First-principles data

## 4H-CSi, C–B complex (C_{i}–B_{C}), 4H polytype, charge -1, Cs symmetry, atom: the defect's B, with 1 C and 2 Si as neighbours
DFT-r2SCAN results
Einstein frequency along the stiffest axis (all other atoms fixed): 1079 cm^-1
middle principal Einstein frequency of the atom with the rest of the lattice held fixed: 829 cm^-1
Einstein wavenumber along the softest principal axis (all other atoms fixed): 437 cm^-1

## monoclinic Ga2O3, Hf–C complex (Hf_{Ga}–C_{O}), charge -1, at a 6-fold site of Ga and a 4-fold site of O, C1 symmetry, atom: the defect's C, with 3 Ga and 1 Hf as neighbours
DFT-r2SCAN results
Einstein frequency along the stiffest axis (all other atoms fixed): 894 cm^-1
middle principal Einstein frequency of the atom with the rest of the lattice held fixed: 710 cm^-1
Einstein wavenumber along the softest principal axis (all other atoms fixed): 629 cm^-1

## quartz (O2Si) [P3221], vacancy–Al complex (V_{O}–Al_{Si}), charge +1, C1 symmetry, atom: the defect's Al, with 3 O as neighbours
DFT-r2SCAN results
Einstein frequency along the stiffest axis (all other atoms fixed): 690 cm^-1
middle principal Einstein frequency of the atom with the rest of the lattice held fixed: 662 cm^-1
Einstein wavenumber along the softest principal axis (all other atoms fixed): 214 cm^-1

## beta-N4Si3, C–C complex (C_{Si}–C_{Si}), charge -4, C1 but nearly Cs symmetry, atom: the defect's C nearest to N, with 1 N and 1 C as neighbours
DFT-r2SCAN results
remark: the structure may be metastable in r2SCAN; further local modes may be missing
Einstein frequency along the stiffest axis (all other atoms fixed): 1854 cm^-1
middle principal Einstein frequency of the atom with the rest of the lattice held fixed: 487 cm^-1
Einstein wavenumber along the softest principal axis (all other atoms fixed): 415 cm^-1

## zincite (OZn), H–Cu complex (H_{i}–Cu_{Zn}), charge 0, Cs symmetry, atom: the defect's H, with 1 O and 1 Cu as neighbours
DFT-r2SCAN results
Einstein frequency along the stiffest axis (all other atoms fixed): 3192 cm^-1
middle principal Einstein frequency of the atom with the rest of the lattice held fixed: 782 cm^-1
Einstein wavenumber along the softest principal axis (all other atoms fixed): 732 cm^-1

## monoclinic HfO2 [P21/c], Be on Hf's site, charge -2, C1 symmetry, atom: the defect's Be, with 3 O and 1 Hf as neighbours
DFT-r2SCAN results
Einstein frequency along the stiffest axis (all other atoms fixed): 886 cm^-1
middle principal Einstein frequency of the atom with the rest of the lattice held fixed: 701 cm^-1
Einstein wavenumber along the softest principal axis (all other atoms fixed): 490 cm^-1

## C [Fd-3m], Be on C's site next to O on C's site, charge -2, Cs symmetry, atom: the defect's O, with 2 C and 1 Be as neighbours
DFT-r2SCAN results
Einstein frequency along the stiffest axis (all other atoms fixed): 814 cm^-1
middle principal Einstein frequency of the atom with the rest of the lattice held fixed: 799 cm^-1
Einstein wavenumber along the softest principal axis (all other atoms fixed): 561 cm^-1

## diamond cubic Si [Fd-3m], C on Si's site next to Pt on Si's site, charge -1, Cs but nearly C3v symmetry, atom: the defect's C, with 3 Si and 1 Pt as neighbours
DFT-r2SCAN results
Einstein frequency along the stiffest axis (all other atoms fixed): 607 cm^-1
middle principal Einstein frequency of the atom with the rest of the lattice held fixed: 604 cm^-1
Einstein wavenumber along the softest principal axis (all other atoms fixed): 482 cm^-1

## wurtzite GaN [P63mc], Si on N's site, charge -1, C3v symmetry, atom: the defect's Si, with 4 Ga as neighbours
DFT-r2SCAN results
Einstein frequency along the stiffest axis (all other atoms fixed): 482 cm^-1
middle principal Einstein frequency of the atom with the rest of the lattice held fixed: 474 cm^-1
Einstein wavenumber along the softest principal axis (all other atoms fixed): 470 cm^-1

## zircon-type HfO4Si, H–N complex (H_{i}–N_{O}), charge 0, C1 symmetry, atom: the defect's N, with 1 H, 1 Si and 2 Hf as neighbours
DFT-r2SCAN results
Einstein frequency along the stiffest axis (all other atoms fixed): 967 cm^-1
middle principal Einstein frequency of the atom with the rest of the lattice held fixed: 857 cm^-1
Einstein wavenumber along the softest principal axis (all other atoms fixed): 524 cm^-1

## 2H-MoS2 [P63/mmc], vacancy–N complex (V_{S}–N_{S}), 2H polytype, at the measured lattice, charge +1, C3v symmetry, atom: the defect's N, with 3 Mo as neighbours
DFT-r2SCAN results
remark: the structure may be metastable in r2SCAN
Einstein frequency along the stiffest axis (all other atoms fixed): 680 cm^-1
middle principal Einstein frequency of the atom with the rest of the lattice held fixed: 677 cm^-1
Einstein wavenumber along the softest principal axis (all other atoms fixed): 409 cm^-1

## diamond-cubic Ge [Fd-3m], H–In complex (H_{i}–In_{Ge}), at the measured lattice, charge 0, Cs symmetry, atom: the defect's H, with 1 Ge and 1 In as neighbours
DFT-r2SCAN results
remark: the cell may be too small
Einstein frequency along the stiffest axis (all other atoms fixed): 2063 cm^-1
middle principal Einstein frequency of the atom with the rest of the lattice held fixed: 672 cm^-1
Einstein wavenumber along the softest principal axis (all other atoms fixed): 322 cm^-1

## alpha-Al2O3 [R-3c], C on O's site next to interstitial H, charge +1, C1 symmetry, atom: the defect's H, with 1 C and 2 Al as neighbours
DFT-r2SCAN results
Einstein frequency along the stiffest axis (all other atoms fixed): 3093 cm^-1
middle principal Einstein frequency of the atom with the rest of the lattice held fixed: 1200 cm^-1
Einstein wavenumber along the softest principal axis (all other atoms fixed): 1053 cm^-1